Simulation summary

Within r²SCAN, a Br-for-O substitution in Sn$_{2}$OF$_{5}$ (space group C2/m, #12) (site fraction 1/4) is found to have a lattice parameter a of 9.339 angstrom, a lattice constant b of 6.982 angstrom, a unit-cell edge length c of 8.628 angstrom and a volume change per atom of 8.891 %. A Sn-for-Bi substitution in Sr$_{4}$BiP$_{2}$ (space group I$\bar{4}$2d, #122) (25% Sn-doped) was studied in r²SCAN, where its lattice parameter a equals 9.626 angstrom, its unit-cell edge length c equals 9.488 angstrom, its mean distance between the dopant and its 8 nearest neighbours equals 3.455 angstrom and its volume change per atom equals -0.219 %.